Computed values

With mBEEF, we obtain for the (10-11) surface of Cr8Ru5 (#166) (film 7.9 angstroms in thickness) a computed energy gap of 0.00 eV.
Calculations on a P_C center in WC-type molybdenum monocarbide (on 1 of 18 sublattice sites) with GAM (remark: doubtful: it includes the strain energy of another functional's geometry) yield a ΔE_sub of -0.41 eV.
Calculations on a (101) film of CuInSn (about 11 Å thick ({111} on the underlying cubic axes), with Au for the outermost In) with hybrid DFT (HSE06) yield a density of states within about 0.2 eV of the Fermi energy of 0.403 states/eV per atom.
Calculations on the (110) surface of PtAg (#129) (film 5.9 angstroms in thickness) with hybrid DFT (HSE06) yield a computed energy gap of 0.00 eV.